First-principles data

Calculations on C5H4BaN2O5 [P-1] with r2SCAN+rVV10 yield a computed band gap of 4.0 eV.
Calculations on ScCo6Ge4 [P-6m2, No. 187] with r²SCAN yield a plasma frequency of 1.98 eV, a rms Fermi velocity of 1.84 ×10⁵ m/s, a resistivity times mean free path of 25.8 ×10⁻¹⁶ Ω m², a lowest plasma frequency of 1.39 eV, a highest plasma frequency of 2.80 eV and a resistivity times mean free path along best axis of 14.2 ×10⁻¹⁶ Ω m².